Calculations on In8Se5S3 (Cm, #8) with HSE06+D3 yield a ΔH_mix relative to InS (R-3m) and InSe (R-3m) of 2.989 meV/atom.